Simulation summary

CdZn3S2Se2 (space group #38) was studied in DFT (LDA), where its θ_D from elastic constants equals 278.2 K. Pb4CdSnTe6 (space group P-3m1) was studied in DFT-PBEsol, where its θ_D from elastic constants equals 171.2 K. Sc2YAl2N5 (space group #166) was studied in DFT-PBEsol, where its θ_D from elastic constants equals 800.0 K. Within WC, CsRb3S2 (space group #115) is found to have a θ_D from elastic constants of 148.8 K.